Q: What does DFT-r2SCAN give for Sc(H2PO4)3 [R3c]?
A: The stiffness matrix element C11 is 71.4 GPa, the stiffness matrix element C12 is 31.9 GPa, the stiffness matrix element C13 is 41.7 GPa, the stiffness matrix element C33 is 96.3 GPa, the stiffness matrix element C44 is 38.8 GPa and the stiffness matrix element C14 is -2.9 GPa.